Simulation summary

With r2SCAN, we obtain for orthorhombic Ti4Al in Imma a titanium 3d occupation number per atom of 3.0, a normalized first moment of the occupied Ti 3d projected density of states about EF of -1.23 eV, an aluminum 3p occupation number per atom of 2.7 and a normalized first moment of the occupied Al 3p projected density of states about EF of -2.29 eV.
Calculations on rhombohedral ZnNi2SbO6 in R3 with r2SCAN+U yield an antimony 5p occupation number per atom of 1.0, a normalized first moment of the occupied Sb 5p projected density of states about EF of -5.60 eV, an oxygen 2p occupation number per atom of 5.1 and a normalized first moment of the occupied O 2p projected density of states about EF of -3.67 eV.
Calculations on orthorhombic Sc2FeIrGa4 in Amm2 with r2SCAN yield a scandium 3d occupation number per atom of 1.8, a normalized first moment of the occupied Sc 3d projected density of states about EF of -2.06 eV, an iron 3d occupation number per atom of 6.7, a normalized first moment of the occupied Fe 3d projected density of states about EF of -2.58 eV, an iridium 5d occupation number per atom of 8.1 and a normalized first moment of the occupied Ir 5d projected density of states about EF of -2.91 eV.
Calculations on rhombohedral K2CuAl3F12 in R-3m with r2SCAN yield a potassium 3p occupation number per atom of 6.0, a centroid of the occupied K 3p PDOS (E_VBM = 0) of -15.10 eV, a copper 3d occupation number per atom of 9.9, a centroid of the occupied Cu 3d PDOS (E_VBM = 0) of -0.31 eV, an aluminum 3p occupation number per atom of 0.5 and a centroid of the occupied Al 3p PDOS (E_VBM = 0) of -9.04 eV.